Simulation summary

NbTa2 (space group Fmmm) was studied in DFT-PBEsol, where its Allen–Dynes logarithmic average frequency equals 13.1 meV, its clean-limit London penetration depth equals 33 nm, its clean-limit coherence length equals 38 nm, its spread of SC gap Δ(k) over the FS equals 23 % and its λ × mean-squared phonon energy equals 241 meV².
Tc2MoPH2 (space group P-6m2) was studied in DFT-PBEsol, where its Allen–Dynes logarithmic average frequency equals 25.6 meV, its clean-limit London penetration depth equals 44 nm, its clean-limit coherence length equals 437 nm, its spread of SC gap Δ(k) over the FS equals 67 %, its λ × mean-squared phonon energy equals 679 meV² and its thermodynamic critical field H_c at 0 K equals 13 mT.
Within DFT-PBEsol, AuRa (space group Pm-3m) is found to have an Allen–Dynes logarithmic average frequency of 5.3 meV, a clean-limit London penetration depth of 45 nm, a clean-limit coherence length of 630 nm and a λ × mean-squared phonon energy of 21 meV².
Within DFT-PBEsol, Pb4AgPd (space group I422) is found to have an Allen–Dynes logarithmic average frequency of 6.3 meV, a clean-limit London penetration depth of 44 nm, a clean-limit coherence length of 493 nm, a spread of SC gap Δ(k) over the FS of 28 % and a λ × mean-squared phonon energy of 37 meV².
ordered Sr0.5Ca0.5AlGe (space group P-6m2) was studied in DFT-PBEsol, where its Allen–Dynes logarithmic average frequency equals 10.8 meV, its clean-limit London penetration depth equals 80 nm, its clean-limit coherence length equals 830 nm and its λ × mean-squared phonon energy equals 126 meV².
Within DFT-PBEsol, Ti3N2H2 (space group R-3m) is found to have an Allen–Dynes logarithmic average frequency of 40.2 meV, a clean-limit London penetration depth of 45 nm, a clean-limit coherence length of 1293 nm and a λ × mean-squared phonon energy of 1159 meV².
RhScSb (space group F-43m) was studied in DFT-PBEsol, where its Allen–Dynes logarithmic average frequency equals 16.4 meV, its clean-limit London penetration depth equals 55 nm, its clean-limit coherence length equals 711 nm and its λ × mean-squared phonon energy equals 151 meV².
MoTa2Zr (space group Fm-3m) was studied in DFT-PBEsol, where its Allen–Dynes logarithmic average frequency equals 12.7 meV, its clean-limit London penetration depth equals 37 nm, its clean-limit coherence length equals 24 nm, its spread of SC gap Δ(k) over the FS equals 17 % and its λ × mean-squared phonon energy equals 277 meV².